Computed values

Zr-Zn-Ga-Sn compound Zr₂Zn₂GaSn (#187) / HSE06 / electronic density of states near the Fermi level (within about 0.2 eV) 0.232 states/eV per atom / Voigt–Reuss–Hill shear modulus 64.41 GPa / Hill-averaged Young's modulus 162.1 GPa / C11 194.8 GPa / C12 73.15 GPa / C13 79.70 GPa
lead bismuth sulfide (PbBi₂S₄) (#166) / r²SCAN+rVV10+SOC / E_form -0.43 eV/atom
Ni-Fe-Al compound Ni₃FeAl₄ (#123) / HSE06 / lowest Γ-point phonon frequency excluding acoustic modes (imaginary reported as negative) 122.1 cm^-1
calcium mercury bromide (CaHgBr₂) (#166) / r²SCANh / calculated E_g (direct) 4.379 eV